Q: What does r²SCAN give for Cl substituting for W at the coincidence interface of tetragonal WSi2(110) with Si-terminated 3C-SiC(111) (substituting on the most compressed W site, one solute atom per 0.71 nm², matched at 4:9 surface cells, rotated by 0.2°, SiC strained by -1.7% and -2.5%) (remark: not checked against measurements; an idealized interface, with no sites tried inside the SiC)?
A: The segregation energy relative to a substitutional site in bulk WSi₂ (negative = favorable segregation) is -2.62 eV.

Q: What does r²SCAN give for HfO2 [P21/c] (baddeleyite structure, axes a < b < c, β = 100°, in biaxial tension in (010), equal strains in the plane, free along its normal)?
A: The effective elastic constant of the slowest sound wave at a biaxial strain of 4% is 43.2 GPa.

Task: estimate the rev-vdW-DF2 + harmonic transition-state theory result for near-surface C out-diffusion in Pd(100) (1.6 C atoms/nm², from its most stable site up to 2.15 Å deep to that on the surface).
Answer: log10 of the rate coefficient in 1/s at 200 °C 4.3, log10 of the rate coefficient in 1/s at 300 °C 5.8 and log10 of the rate coefficient in 1/s at 400 °C 6.9

Q: What does r²SCAN give for hexagonal AuSnY [P6₃mc, No. 186] (r2SCAN structure)?
A: The average Fermi velocity is 5.60 ×10⁵ m/s.

Task: estimate the r2SCAN+rVV10 result for polar orthorhombic (Pca21) ZrO2 with La on 6.25% of the cation sites and Nb on 6.25% of the cation sites ((001) film at +2% biaxial strain, one quasi-random Zr28La2Nb2O64 cell).
Answer: effective coordination number of La 6.9, average first-shell bond length of La 2.399 Å, effective coordination number of Zr 6.4, average first-shell bond length of Zr 2.153 Å, effective coordination number of Nb 5.6 and average first-shell bond length of Nb 2.019 Å

Task: estimate the B3LYP-D4/C-PCM result for the second transition state in the aqueous cleavage of the Si-Br bond of Si(SiH3)3-Br (a cluster model of silicon after a halogen's etch) by water (helped by NH4⁺) (3 further explicit waters, etchant at 1 mol/L, associative path; at this point: Si-Br breaks and H transfer).
Answer: length of the Si–Br bond to the leaving group 2.942 Å and magnitude of the imaginary wavenumber 187 cm^-1

Task: estimate the HSE result for cation-codoped polar orthorhombic HfO₂ containing Ca (6.25% of cation sites) and Mo (6.25% of cation sites) (stress-free, one quasi-random Hf28Ca2Mo2O64 cell, single domain, axis 1 the long one and 3 along the polarization as counted from fluorite) (remark: not checked against measurements).
Answer: d33 piezoelectric coefficient -2.2 pm/V, d31 piezoelectric coefficient -11.0 pm/V, d32 piezoelectric coefficient -2.0 pm/V, d15 piezoelectric coefficient -6.6 pm/V, d24 piezoelectric coefficient 6.5 pm/V and piezoelectric strain coefficient d33,f of a laterally clamped film, along c -4.76 pm/V

Task: estimate the ωB97M-V//ωB97X-D3(BJ) result for the gas-phase dissociative ionization e⁻ + FeCpH(CO)2 → FeCpH(CO) + CO⁺ + 2 e⁻ (remark: not checked against measurements; the double hybrid and the other functionals disagree).
Answer: thermodynamic threshold energy at 0 K 15.69 eV